Computed values

1. InGaS2 in R3m, -3% biaxial strain in the (0001) plane, other dimensions held: PBE0 calculated smallest direct gap 3.244 eV
2. Ga₃Rh₂Ir in #123: r²SCAN resistivity times mean free path, ρλ (along c) 19.91 10⁻¹⁶ Ω m²